{"formula": "H2 K1 Li1 Te2", "sg": "Pm", "case": "[001] axis strained uniaxially by +1.6%", "xc": "PBE", "longest distance from Li to its first shell of neighbours [Å]": 2.454, "mean transverse strain [%]": -0.343}
{"formula": "lithium metaborate (LiBO₂)", "sg": "P2₁/c", "case": "under biaxial strain of -1% in the (001) plane", "xc": "r²SCAN", "longest distance from Li to its first shell of neighbours [Å]": 1.969}
{"formula": "Fe1 Li2 O3", "sg": "Cmc2₁", "case": "under biaxial strain of -1% in the (100) plane", "xc": "PBEsol", "longest distance from Li to its first shell of neighbours [Å]": 2.000, "strain normal to the (100) plane [%]": 0.755}
{"formula": "Ge1 Li4 Mg1 O4", "sg": "C2/m", "case": "external pressure of 2.5 GPa", "xc": "PBEsol", "longest distance from Li to its first shell of neighbours [Å]": 2.167, "change in volume [%]": -2.757}
{"formula": "Au2 Ge2 Li1 Na1", "sg": "Imm2", "case": "under biaxial strain of +1.6% in the (100) plane", "xc": "r²SCAN", "longest distance from Li to its first shell of neighbours [Å]": 3.680, "strain normal to the (100) plane [%]": -1.748}
{"formula": "Cs1 H4 Li1 O5 S1", "sg": "Cm", "case": "under biaxial strain of +3% in the (001) plane", "xc": "PBE", "longest distance from Li to its first shell of neighbours [Å]": 2.036, "strain normal to the (001) plane [%]": -2.479}
{"formula": "Li2GaAlO4", "sg": "C2/m", "case": "+1.5% biaxial strain in the (010) plane", "xc": "PBEsol", "longest distance from Li to its first shell of neighbours [Å]": 2.219, "strain normal to the (010) plane [%]": -0.504}
{"formula": "Li6NbAsO8", "sg": "P2", "case": "+1% uniaxial strain along [010]", "xc": "PBEsol", "longest distance from Li to its first shell of neighbours [Å]": 2.522, "mean transverse strain [%]": -0.241}
{"formula": "Ag1 Cl3 Li2", "sg": "Immm", "case": "under biaxial strain of +0.8% in the (100) plane", "xc": "PBEsol", "longest distance from Li to its first shell of neighbours [Å]": 2.644, "strain normal to the (100) plane [%]": -0.782}
{"formula": "Cl2 Li1 Na1 O8", "sg": "Amm2", "case": "under biaxial strain of -2.4% in the (100) plane", "xc": "PBE", "longest distance from Li to its first shell of neighbours [Å]": 2.456, "strain normal to the (100) plane [%]": 0.997}
{"formula": "H4 Li4 O10 S1 Se1", "sg": "P1", "case": "[100] axis strained uniaxially by -1%", "xc": "PBEsol", "longest distance from Li to its first shell of neighbours [Å]": 1.990, "mean transverse strain [%]": 0.217}
{"formula": "Fe1 Li1 Nb1 O4", "sg": "Imma", "case": "[100] axis strained uniaxially by -1.2%", "xc": "LDA", "longest distance from Li to its first shell of neighbours [Å]": 1.978, "mean transverse strain [%]": 0.351}
{"formula": "As1 Bi1 F12 Li2", "sg": "P1̄", "case": "[001] axis strained uniaxially by +0.5%", "xc": "PBE", "longest distance from Li to its first shell of neighbours [Å]": 2.139, "mean transverse strain [%]": -0.060}
{"formula": "F6 Li1 Mg2 Na1", "sg": "Amm2", "case": "under biaxial strain of -1% in the (100) plane", "xc": "r²SCAN", "longest distance from Li to its first shell of neighbours [Å]": 1.977}
{"formula": "monoclinic Li2ZrO3", "sg": "C2/c", "case": "+3% biaxial strain in the (001) plane", "xc": "PBE", "longest distance from Li to its first shell of neighbours [Å]": 2.540, "strain normal to the (001) plane [%]": -1.261}
{"formula": "lithium gallate (LiGaO₂)", "sg": "Pna2₁", "case": "under biaxial strain of +0.5% in the (010) plane", "xc": "PBE", "longest distance from Li to its first shell of neighbours [Å]": 2.017, "strain normal to the (010) plane [%]": -0.399}